formula; case; functional; remark; E_sol (α-cristobalite in, m-ZrO2 out) [eV per Si]
a free-standing (101) film of 6 cation layers cut from tetragonal (P42/nmc) ZrO2; indexed on a 3.6 × 3.6 × 5.2 Å cell, with 2 H2O taken up on each face, doped with 1 Si for Zr per 45 Å² cell, dopants in the second cation layer; one-shot HSE06 on r²SCAN+rVV10 orbitals and geometries; not checked against measurements; 0.747